Computed values

| formula | case | method | remark | result |
|---|---|---|---|---|
| amorphous SiO2 with 4.1 Si-CH3 per nm² | N atom (in a molecule with no bond to the surface; bonded to 2 C and Zr; one of 4 alike) of intact adsorbed Zr(NMe2)4, coverage 0.69 per nm² | PBEsol ΔSCF on r2SCAN+rVV10 geometries | its lab check passed, but had no case like this; one small patch, and a learned potential made the glass | N 1s binding energy (referenced to the vacuum level of the adsorbate-free surface, calibrated to one measured line) 402.30 eV |
| (-111)-oriented monoclinic HfO₂ after surface hydroxylation (2.3 × 10¹⁴ terminal and 2.3 × 10¹⁴ bridging OH groups/cm²) | N atom (bonded to H, N and C; donating an H bond to O) of intact adsorbed benzotriazole, coverage 0.76 × 10¹⁴ cm⁻² | r2SCAN ΔSCF on r2SCAN+rVV10 geometries | its lab check passed, but had no case like this | N 1s binding energy (referenced to the vacuum level of the adsorbate-free surface, calibrated to one measured line) 405.88 eV |
| pristine molybdenum (110) substrate | N atom (bonded to N, and to 3 Mo of the surface; one of 2 alike) of intact adsorbed N2, coverage 0.89 × 10¹⁴ cm⁻² | RPBE ΔSCF on r2SCAN+rVV10 geometries | - | binding energy of the N 1s photoemission line (zero at the Fermi level, calibrated using one measured line) 398.41 eV |
| clean (110)-oriented NiAl surface | N atom (bonded to 3 H, and to Al of the surface) of intact adsorbed NH3, coverage 1.08 × 10¹⁴ cm⁻² | PBEsol ΔSCF on r2SCAN+rVV10 geometries | its lab check passed, but had no case like this | binding energy of the N 1s photoemission line (zero at the Fermi level, calibrated using one measured line) 400.52 eV |
| bare a-InGaZnO₄ surface | N atom (bonded to 2 C and Ta, and to Zn of the surface) of intact adsorbed Ta(NMe2)5, coverage 0.86 × 10¹⁴ cm⁻² | PBEsol ΔSCF on r2SCAN+rVV10 geometries | its lab check passed, but had no case like this; one small patch, and a learned potential made the glass; partly dissociated, with a bond stretched by over 18%; at best metastable, as a reacted form is lower; a bond of the surface opens | N 1s binding energy (referenced to the vacuum level of the adsorbate-free surface, calibrated to one measured line) 403.82 eV |
| sandwich of non-crystalline Al₂O₃ between TaN(001) slabs (oxygen content raised by 4.8 atoms per nm²) | N atom (bonded to 1 Al at 1.99 Å and 5 Ta at 2.19 to 2.28 Å; in the electrode's outer plane) in a stack | LAK ΔSCF on r2SCAN geometries | atoms' shifts narrowly missed their lab check; one small model of the interface; the stack has a lower, rebuilt form | nitrogen 1s photoelectron binding energy Eb below the Fermi level, calibrated to one experimental reference line 397.62 eV; N 1s chemical shift from the mean binding energy in the electrode interior -0.49 eV |
| amorphous Si3N4 with 4.3 NH2 and 4.3 NH per nm² | surface N atom (bonded to 2 H and Si, and to Ga of the adsorbate; 0.8 Å below the adsorbate-free surface's top heavy atom) beside intact adsorbed GaEt3, coverage 0.86 per nm² | r2SCAN ΔSCF on r2SCAN+rVV10 geometries | its lab check passed, but had no case like this; one small patch, and a learned potential made the glass; the surface is metastable, as it has a lower form | N 1s binding energy (referenced to the vacuum level of the adsorbate-free surface, calibrated to one measured line) 402.93 eV; N 1s core-level shift with respect to the substrate line 1.92 eV; N 1s BE shift from the substrate line (initial-state part only) 1.42 eV; final-state contribution to the N 1s core-level shift relative to the substrate peak 0.50 eV |
| p(2×2) asymmetric-dimer reconstruction of clean Ge(100) | N atom (in N2, which has no bond to the surface; bonded to N; one of 2 alike) of reacted N2O (split into N2 (with no bond to the surface) and O (on Ge)), coverage 0.78 × 10¹⁴ cm⁻² | HSE06 ΔSCF on r2SCAN+rVV10 geometries | other products may be lower; less sure, as electrons probably drifted into a level that the hole pulls down; a charge-transfer final state, so the main line may lie higher | N 1s binding energy (referenced to the vacuum level of the adsorbate-free surface, calibrated to one measured line) 406.04 eV |